{"compound": "GdBe13", "space_group": "#226", "method": "r2SCAN+rVV10", "remark": "the magnetic order is undecided", "total magnetic moment per atom [μB/atom]": 0.53}
{"compound": "Na3InCl6", "space_group": "#163", "method": "r2SCAN+rVV10", "total magnetic moment per atom [μB/atom]": 0.00}